crystal  space group  method  result
Ba3Ac2UAs6  C2/m  r²SCAN+rVV10  density-of-states mass of conduction electrons 14 m_e; 300 K effective density of conduction-band states NC 1.4e+21 cm^-3; E_CB2 − E_CB1 0.13 eV; hole eff. mass 1.6 m_e; hole DOS effective mass 4.3 m_e; valence-band effective DOS at 300 K 2.3e+20 cm^-3
VF5  Pnma  r²SCAN+rVV10  density-of-states mass of conduction electrons 8.4 m_e; 300 K effective density of conduction-band states NC 6.1e+20 cm^-3; E_CB2 − E_CB1 0.00 eV; hole eff. mass 29 m_e; hole DOS effective mass 28 m_e; valence-band effective DOS at 300 K 3.7e+21 cm^-3
Ra2CuV2F12  P1  r²SCAN+U  density-of-states mass of conduction electrons 19 m_e; 300 K effective density of conduction-band states NC 2.1e+21 cm^-3; E(next same-spin CB) − E(lowest CB) 0.58 eV; hole DOS effective mass 30 m_e; valence-band effective DOS at 300 K 4e+21 cm^-3; separation of the two highest valence bands in the VBM spin channel 0.13 eV
FrLaZnSe₃  Cmcm, orthorhombic  r²SCAN+rVV10  density-of-states mass of conduction electrons 0.33 m_e; 300 K effective density of conduction-band states NC 4.8e+18 cm^-3; E_CB2 − E_CB1 0.48 eV; hole eff. mass 1.2 m_e; hole DOS effective mass 2.5 m_e; valence-band effective DOS at 300 K 9.9e+19 cm^-3
CsAg2InCl6  R3  r²SCAN+rVV10  density-of-states mass of conduction electrons 0.42 m_e; 300 K effective density of conduction-band states NC 6.8e+18 cm^-3; E_CB2 − E_CB1 1.63 eV; hole eff. mass 2.7 m_e; hole DOS effective mass 8.6 m_e; valence-band effective DOS at 300 K 6.3e+20 cm^-3
RbScSiSe₄  P2₁/m, monoclinic  r²SCAN+rVV10  density-of-states mass of conduction electrons 1.8 m_e; 300 K effective density of conduction-band states NC 6e+19 cm^-3; E_CB2 − E_CB1 0.24 eV; hole eff. mass 1.0 m_e; hole DOS effective mass 3.4 m_e; valence-band effective DOS at 300 K 1.5e+20 cm^-3
Li₂ScNpTe₄  P2/m, monoclinic  r²SCAN+rVV10  density-of-states mass of conduction electrons 0.53 m_e; 300 K effective density of conduction-band states NC 9.7e+18 cm^-3; E(next same-spin CB) − E(lowest CB) 0.03 eV; separation between Ec↑ and Ec↓ 0.20 eV; hole eff. mass 0.48 m_e; hole DOS effective mass 0.65 m_e
CuScW₂O₈  C2/c, monoclinic  r2SCAN meta-GGA  density-of-states mass of conduction electrons 3.0 m_e; 300 K effective density of conduction-band states NC 1.3e+20 cm^-3; E_CB2 − E_CB1 0.28 eV; hole eff. mass 4.2 m_e; hole DOS effective mass 6.8 m_e; valence-band effective DOS at 300 K 4.5e+20 cm^-3
SrCd2Br6·8H2O  P21212  r²SCAN+rVV10  density-of-states mass of conduction electrons 0.41 m_e; 300 K effective density of conduction-band states NC 6.5e+18 cm^-3; E_CB2 − E_CB1 0.11 eV; hole eff. mass 3.4 m_e; hole DOS effective mass 5.6 m_e; valence-band effective DOS at 300 K 3.3e+20 cm^-3
MgSe  Pm-3n  r²SCAN+rVV10  density-of-states mass of conduction electrons 0.29 m_e; 300 K effective density of conduction-band states NC 4e+18 cm^-3; E_CB2 − E_CB1 1.39 eV; hole eff. mass 0.64 m_e; hole DOS effective mass 8.1 m_e; valence-band effective DOS at 300 K 5.8e+20 cm^-3
Na₂Li(NH₂)₃  P4₂/m, tetragonal  r2SCAN meta-GGA  density-of-states mass of conduction electrons 0.47 m_e; 300 K effective density of conduction-band states NC 8.2e+18 cm^-3; E_CB2 − E_CB1 1.28 eV; hole eff. mass 8.9 m_e; hole DOS effective mass 9.9 m_e; valence-band effective DOS at 300 K 7.8e+20 cm^-3
CsPbVO₄  P2₁/m, monoclinic  r2SCAN meta-GGA  density-of-states mass of conduction electrons 4.7 m_e; 300 K effective density of conduction-band states NC 2.6e+20 cm^-3; E_CB2 − E_CB1 0.01 eV; hole eff. mass 2.6 m_e; hole DOS effective mass 6.3 m_e; valence-band effective DOS at 300 K 3.9e+20 cm^-3